Compound, Space group, Functional, Span between the two doping limits [eV]
YCuTe2, No. 10, "derived from HSE06, and from the study of doping limits (r²SCAN+rVV10, against HSE06's band edges)", 0.59
ZnP, Pbca, "derived from HSE06, and from the study of doping limits (r²SCAN, against HSE06's band edges)", 1.70
SD-Li2PO2N, -, "derived from HSE06, and from the study of doping limits (r²SCAN+rVV10, against HSE06's band edges)", 3.31
CuAu-ordered GaAs0.5P0.5, -, "derived from HSE06, and from the study of doping limits (r²SCAN+rVV10, against HSE06's band edges)", 2.73
In2SnO5, Pnma, "derived from HSE06, and from the study of doping limits (r²SCAN, against HSE06's band edges)", 1.49
CuAu-I In0.5Al0.5As, -, "derived from HSE06, and from the study of doping limits (r²SCAN+rVV10, against HSE06's band edges)", 2.31
ordered InSb0.125P0.875, No. 216, "derived from HSE06, and from the study of doping limits (r²SCAN, against HSE06's band edges)", 2.23
GaSbO4 (gallium antimonate), No. 65, "derived from HSE06, and from the study of doping limits (r²SCAN, against HSE06's band edges)", 1.81
Ag2InGaTe4, No. 82, "derived from HSE06, and from the study of doping limits (r²SCAN+rVV10, against HSE06's band edges)", 0.87
Cu2S (dicopper sulfide), No. 96, "derived from HSE06, and from the study of doping limits (r²SCAN, against HSE06's band edges)", 1.27
marcasite-type ruthenium ditelluride, No. 58, "derived from HSE06, and from the study of doping limits (r²SCAN, against HSE06's band edges)", 2.36
wurtzite cadmium(II) selenide, No. 186, "derived from HSE06, and from the study of doping limits (r²SCAN+rVV10, against HSE06's band edges)", 2.66
ScGaO3, No. 185, "derived from HSE06, and from the study of doping limits (r²SCAN, against HSE06's band edges)", 3.47
GaAl2N3, No. 8, "derived from HSE06, and from the study of doping limits (r²SCAN, against HSE06's band edges)", 4.42
LiZnP (lithium zinc phosphide), No. 216, "derived from HSE06, and from the study of doping limits (r²SCAN, against HSE06's band edges)", 1.52
chalcopyrite cadmium silicon diarsenide, -, "derived from HSE06, and from the study of doping limits (r²SCAN, against HSE06's band edges)", 1.74